Task: estimate the HSE06 (partly with r²SCAN force constants) + T-matrix and Boltzmann transport result for a Ge substitutional on Al (Ge_Al) in AlSb (1×10²⁰ cm⁻³ of defects in the +1 charge state, neglecting phonon-carrier scattering) (remark: the same calculation in r2SCAN missed its lab check on dopants that give free carriers; the defect's scattering is probably a little low).
Answer: decrease in the lattice contribution to the thermal conductivity at 300 K 33 % and increase in inverse thermal conductivity at 300 K 7.1 m K/kW

Task: estimate the HSE06 (partly with r²SCAN force constants) + T-matrix and Boltzmann transport result for a C substitutional on Al (C_Al) in AlN (+1 charge state, 1 × 10²⁰ defects per cm³, excluding scattering by free carriers, isotropic average) (remark: the same calculation in r2SCAN missed its lab check on dopants that give free carriers; the defect's scattering is probably a little low).
Answer: decrease in the lattice contribution to the thermal conductivity at 300 K 29 % and increase in inverse thermal conductivity at 300 K 1.2 m K/kW

Q: What does PBEsol (partly with r²SCAN force constants) + T-matrix and Boltzmann transport give for Li at an interstitial site (Li_i) in InP (1×10²⁰ cm⁻³ of defects in the +1 charge state, neglecting phonon-carrier scattering) (remark: the same calculation in r2SCAN missed its lab check on dopants that give free carriers; the defect's scattering is probably a little low)?
A: The decrease in the lattice contribution to the thermal conductivity at 300 K is 32 % and the increase in inverse thermal conductivity at 300 K is 9.3 m K/kW.

Q: What does PBEsol (partly with r²SCAN force constants) + T-matrix and Boltzmann transport give for a Cu substitutional on Al (Cu_Al) in α-Al2O3 (1E20 defects/cm3 of charge -2, Cu relaxes away from the ideal site, no phonon scattering by carriers, direction-averaged) (remark: the same calculation in r2SCAN missed its lab check on dopants that give free carriers; the defect's scattering is probably a little low; may not be converged in the phonon mesh)?
A: The decrease in the lattice contribution to the thermal conductivity at 300 K is 28 % and the increase in inverse thermal conductivity at 300 K is 11 m K/kW.